First-principles data

Compound	Space group	System	Method	Remark	Result	measured
orthorhombic AgBC4P2N2	Cmm2, orthorhombic	-	PET-OMAD-S (machine-learned potential)	-	highest zone-centre vibration of the computed cell 2253 cm⁻¹	-
monoclinic SiC (carborundum)	C2/m, monoclinic	-	r2SCAN meta-GGA	-	highest zone-centre vibration of the computed cell 941.8 cm⁻¹	-
Sr2LaRu3O9	P-3m1	-	MACE-MPA-0 (machine-learned potential)	-	highest zone-centre vibration of the computed cell 646.5 cm⁻¹	-
orthorhombic In2Sc2Ni	Fmmm, orthorhombic	-	MACE-MPA-0 (machine-learned potential)	doubtful: it relaxed to a cell whose proportions differ from the given one's by over 8%	highest zone-centre vibration of the computed cell 208.1 cm⁻¹	-
orthorhombic Sn3PbSSe2Te	Pmm2, orthorhombic	-	r2SCAN meta-GGA	-	highest zone-centre vibration of the computed cell 193.1 cm⁻¹	-
TaNbNi	P4/nmm	-	MACE-MPA-0 (machine-learned potential)	-	highest zone-centre vibration of the computed cell 221.0 cm⁻¹	-
orthorhombic MnTe (manganese monotelluride)	Cmc2_1, orthorhombic	uniaxial strain ∥ [100]: +2.4%	DFT (PBEsol)	-	highest zone-centre vibration of the computed cell 199.8 cm⁻¹; largest spin moment on one atom 4.134 μB	unstrained MnTe (NiAs type, P63/mmc): ordered moment = 5 μB (for Mn)
cubic NiSnGe	F-43m, cubic	-	r2SCAN meta-GGA	-	highest zone-centre vibration of the computed cell 208.4 cm⁻¹; energy of mixing from NiSn2 and NiGe2 in the Fm-3m structure 34.77 meV/atom	-
orthorhombic BaHfRhP2	F222, orthorhombic	-	SevenNet-l3i5 (machine-learned potential)	-	highest zone-centre vibration of the computed cell 328.8 cm⁻¹	-
Ga2AsP	Cmmm	-	PET-OMat-S+D3(BJ) (machine-learned potential)	-	highest zone-centre vibration of the computed cell 380.1 cm⁻¹; energy of mixing from GaAs and GaP in the P42/mnm structure 3.352 meV/atom	-
LiAlTe2	I-42d	-	HSE06 hybrid DFT	-	highest zone-centre vibration of the computed cell 341.1 cm⁻¹	-
orthorhombic CaAg2SiS4	I222, orthorhombic	-	HSE06 hybrid DFT	-	highest zone-centre vibration of the computed cell 517.5 cm⁻¹	-